a-Al<sub>2</sub>O<sub>3</sub> slab with 7.2 surface OH per nm², butylphosphonic acid adsorbed, 1.11 nm² cell, gas at 10 Pa by transition-state theory on HSE06-D3(BJ)//r2SCAN+rVV10 (remark: not checked against measurements; one patch of a glass that a learned potential made; the slab has a lower form) => log10 of the fractional coverage of physisorbed or chemisorbed intact molecules in equilibrium with the gas at 250 °C, not counting reactions 0.0
parallel BN bilayer along the Ab Bc → Ab Ca sliding path, at +4% biaxial strain, sites lettered from the bottom, anions in capitals by rev-vdW-DF2 (remark: not checked against measurements; sensitive to the choice of valence shells) => binding energy between the layers 19.25 meV/Å², sliding energy barrier 4.99 meV per unit cell, activation energy per unit area for layer sliding 0.846 meV/Å², maximum interfacial shear stress between the sliding layers 280 MPa